detailed balance with unit sticking on rev-vdW-DF2 run on Rh(111) with adsorbed RhH(CO)4 (remark: this method missed its lab check on binding energies; a bond is so stretched that an adsorbate may be little more than its pieces; some starts fell apart, so it may be short-lived) finished: common logarithm of the desorption rate coefficient k_des in s⁻¹ at 200 °C = -21.3, common logarithm of the desorption rate coefficient k_des in s⁻¹ at 300 °C = -14.3, common logarithm of the desorption rate coefficient k_des in s⁻¹ at 400 °C = -9.5